Computed values

We ran optB88-vdW on Cd substituting for Li in Li$_{2}$AgP (P6$_{3}$/mmc) (6.25% Cd-doped) and found that its density of states within about 0.4 eV of the Fermi level is 0.100 states/eV per atom.

When P substituting for S (site 4 of 4) in Cu$_{6}$Hg$_{3}$As$_{4}$S$_{12}$ (R3) (1-in-12 replacement) is calculated with DFT-LDA, the theoretical widest gap near the Fermi level is 0.294 eV and the theoretical gap between filled and empty levels is 0.000 eV.

We ran DFT (PBEsol) on Cd substituting for Gd in GdBi$_{2}$O$_{4}$I (P4/mmm) (1-in-4 replacement) and found that its lattice constant a is 3.910 Å, its lattice constant c is 9.542 Å, its mean distance from the doped site to its 8 nearest neighbours is 2.426 Å and its change in volume per atom is -0.006 %.

We ran r2SCAN+rVV10 on a sheet of GeBi2Te4 (R-3m) (1 layer) and found that its formation energy is -0.15 eV/atom.